r2SCAN+U run on CaMnRuO6 [P312] finished: quadrupole coupling size (Mn) = 5.05 MHz, highest NQR line (Mn) = 1.51 MHz, field gradient Vzz (Ru) = -0.79 ×10²¹ V/m², field gradient's asymmetry (Ru) = 0.00, quadrupole coupling size (Ru) = 8.79 MHz, highest NQR line (Ru) = 2.64 MHz
DFT (r2SCAN) run on Mg2CoAuN [P4/mmm] finished: sizes of spin moments (with spin-orbit coupling, Co) = 1.68 μB, sizes of spin moments (with spin-orbit coupling, N) = 0.18 μB
DFT (r2SCAN) run on VFeAu [I4mm] finished: site moments (V) = -1.78 μB, site moments (Fe) = 2.89 μB
hybrid DFT (HSE06) run on BSeF [P21/m] finished: theoretical least direct gap = 3.15 eV, theoretical band gap with spin-orbit coupling = 2.96 eV
DFT (r2SCAN) run on DyMnB4 [Pbam] finished: field gradient Vzz (Mn) = 5.19 ×10²¹ V/m², field gradient's asymmetry (Mn) = 0.56, quadrupole coupling size (Mn) = 41.4 MHz, highest NQR line (Mn) = 11.8 MHz
DFT (r2SCAN) run on NbIrZn2 [Pmmn] finished: plasma frequency = 3.29 eV, rms Fermi velocity = 5.09 ×10⁵ m/s, resistivity times mean free path = 24.2 ×10⁻¹⁶ Ω m², lowest plasma frequency = 2.94 eV, highest plasma frequency = 3.74 eV, resistivity times mean free path along best axis = 18.5 ×10⁻¹⁶ Ω m²
r2SCAN+rVV10 run on Ca3BiTe [Cmce] finished: mean Bader charge (Ca) = 1.34 e, mean Bader charge (Bi) = -2.04 e, mean Bader charge (Te) = -1.59 e
DFT (r2SCAN) run on Ca4InSnN2 [Amm2] finished: interband ε2 (0.5 eV) = 28, interband ε2 (0.75 eV) = 11, interband ε2 (1 eV) = 7.3, interband ε2 (1.25 eV) = 6.9, interband ε2 (1.5 eV) = 5.5, interband ε2 (2 eV) = 7.7
DFT (r2SCAN) run on zircon-type scandium arsenate [I4_1/amd] finished: shear modulus = 76.9 GPa, Young's modulus = 199 GPa, Poisson ratio = 0.30, density = 4.41 g/cm³, hydrostatic bulk modulus = 158 GPa, universal anisotropy index = 0.91
DFT (r2SCAN) run on TiCoIrPt [Pmmm] (remark: metallic, and in good metals electrons carry most of the heat) finished: bulk over shear modulus = 1.83, longitudinal sound speed = 5.30 km/s, transverse sound speed = 2.98 km/s, mean sound speed = 3.32 km/s, Debye temperature = 411 K, minimum lattice thermal conductivity = 1.1 W/(m K)
DFT (r2SCAN) run on SrMgPdZn [R3m] finished: unscreened plasma energy of free electrons = 5.37 eV, least unscreened plasma energy over polarisations = 3.66 eV, lowest plasmon = 7.34 eV, plasmonic quality −ε1/ε2 at 633 nm = 1.7, sunlight absorbed by an opaque piece = 29 %, daylight through a 10 nm film = 55 %
DFT (r2SCAN) run on Ti2VCo3 [P-3m1] finished: interband ε2 (0.5 eV) = 60, interband ε2 (0.75 eV) = 33, interband ε2 (1 eV) = 19, interband ε2 (1.25 eV) = 16, interband ε2 (1.5 eV) = 17, interband ε2 (2 eV) = 19
DFT (r2SCAN) run on Ag2BiScS4 [P2/m] finished: bulk modulus = 70 GPa
DFT (r2SCAN) run on Ag2MnGeS4 [I-42m] finished: hole mass (in the ab plane) = 2.1 m_e, hole mass (along c) = 2.0 m_e
DFT (r2SCAN) run on Lu2NiSn6 [Cmmm] finished: interband ε2 (3 eV) = 18, interband ε2 (5 eV) = 7.5
DFT (r2SCAN) run on Ba3Gd2O7 [I4/mmm] finished: site moments (Gd) = 6.61 μB
r2SCAN+U run on Rb2Pu3O8(SeO3)2 [P-1] finished: magnetic moment = 0.29 μB/atom
hybrid DFT (HSE06) run on TlRuSbO6 [P312] finished: theoretical least direct gap = 0.86 eV
DFT (r2SCAN) run on HfNb11 [Cmmm] finished: interband ε2 (0.5 eV) = 121, interband ε2 (0.75 eV) = 37, interband ε2 (1 eV) = 21, interband ε2 (1.25 eV) = 18, interband ε2 (1.5 eV) = 16, interband ε2 (2 eV) = 14
DFT (r2SCAN) run on CaRh2IrC [P4/mmm] finished: elastic constant (C11) = 313 GPa, elastic constant (C12) = 117 GPa, elastic constant (C13) = 132 GPa, elastic constant (C33) = 424 GPa, elastic constant (C44) = 84.7 GPa, elastic constant (C66) = 57.9 GPa
DFT (r2SCAN) run on Ca2Ru3B5 [C2] (remark: metallic, and in good metals electrons carry most of the heat) finished: bulk over shear modulus = 2.34, longitudinal sound speed = 6.66 km/s, transverse sound speed = 3.48 km/s, mean sound speed = 3.89 km/s, Debye temperature = 483 K, minimum lattice thermal conductivity = 1.3 W/(m K)
r2SCAN+rVV10 run on K2BaNp2S7 [I4/mmm] finished: electron density of states mass = 5.2 m_e, effective density of conduction states at 300 K = 3e+20 per cm³, distance to the next conduction band of its spin = 0.11 eV, hole mass = 1.5 m_e, hole density of states mass = 2.1 m_e, effective density of valence states at 300 K = 7.4e+19 per cm³
DFT (r2SCAN) run on Zr3Nb2Sn3 [P6_3/mcm], Sn-119 Moessbauer spectrometry finished: isomer shift against CaSnO3 or SnO2 (Sn) = 1.61 mm/s, quadrupole splitting (Sn) = -0.91 mm/s, field gradient Vzz (Sn) = 10.3 ×10²¹ V/m², field gradient's asymmetry (Sn) = 0.63
DFT (r2SCAN) run on Sr2MgIr3Sb4 [P-4m2] finished: reflectance (450 nm) = 26 %, reflectance (550 nm) = 35 %, reflectance (633 nm) = 46 %, reflectance (650 nm) = 47 %
hybrid DFT (HSE06) run on Ag2VF8 [C2/m] finished: sizes of the largest moments within atomic spheres (Ag) = 0.32 μB, sizes of the largest moments within atomic spheres (F) = 0.16 μB
hybrid DFT (HSE06) run on K3Tl3GeBr8 [R-3m] finished: theoretical least direct gap = 3.86 eV, theoretical band gap with spin-orbit coupling = 3.70 eV, theoretical least direct gap with spin-orbit coupling = 3.73 eV
DFT (r2SCAN) run on AcNiSn2 [Cmcm] finished: absorption of a small sphere in water (400 to 700 nm) = 15 μm²/μm³, absorption of a small sphere in water (700 to 1350 nm) = 6.8 μm²/μm³
DFT (r2SCAN) run on Rh4Sn5 [Fmmm] finished: states at the Fermi level per eV per atom of its element (Rh 4d) = 0.35, states at the Fermi level per eV per atom of its element (Sn 5s) = 0.043, states at the Fermi level per eV per atom of its element (Sn 5p) = 0.25
DFT (r2SCAN) run on ScGa2Al3 [C2/c] finished: reflectance (450 nm) = 70 %, reflectance (550 nm) = 70 %, reflectance (633 nm) = 70 %, reflectance (650 nm) = 70 %
DFT (r2SCAN) run on TiCuAl2 [P4/mmm] (remark: metallic, and in good metals electrons carry most of the heat) finished: electronic thermal conductivity by Wiedemann Franz at 300 K = 67 W/(m K), bulk over shear modulus = 1.53, longitudinal sound speed = 7.08 km/s, transverse sound speed = 4.18 km/s, mean sound speed = 4.64 km/s, Debye temperature = 567 K, minimum lattice thermal conductivity = 1.4 W/(m K)
r2SCAN+rVV10 run on Au2BiTe [R-3m] finished: formation energy = 0.00 eV/atom
DFT (r2SCAN) run on Rh2Ir [P-3m1] finished: formation energy = -0.02 eV/atom